Simulation summary

- a single W adatom on bare α-Al2O3(0001): r2SCAN+rVV10 distance to the nearest O atom (at the easiest hop's saddle) 2.12 Å, height above the clean surface's outermost atom (at the easiest hop's saddle) 1.65 Å, Bader charge (at the easiest hop's saddle) 0.15 e, magnitude of its Hirshfeld spin moment (at the easiest hop's saddle) 3.60 μB
- wurtzite GaN (P63mc), B on Ga's site next to a vacancy of Ga, charge -2, spin 1/2, about C1 symmetry, nucleus: Ga with 4 N at 1.93 to 1.99 Å, 1.99 Å from the atom with the most spin: PBEsol on HSE06 geometries (remark: the isotropic part lacks core polarization) isotropic ⁶⁹Ga hyperfine coupling a -76.8 MHz, axial ⁶⁹Ga hyperfine coupling b (A∥ = a + 2b) -1.03 MHz